Calculated properties

[DFT-HSE06] 4H-silicon carbide, Si-site Zn, 4H polytype, charge 0, spin 1, on the hexagonal site of Si, about Cs symmetry, nucleus: C with 4 Si at 1.89 to 1.90 Å, 2.95 Å from the atom with the most spin: ¹³C isotropic hyperfine parameter a_iso = 6.19 MHz, dipolar ¹³C hyperfine coupling constant T (A∥ = a_iso + 2T) = 2.78 MHz, Voronoi atomic spin population ρ = 0.050 electrons, local s-channel spin population (PAW-sphere projection) = 0.003 electrons, net p-electron spin within the atom's projector augmented-wave sphere = 0.029 electrons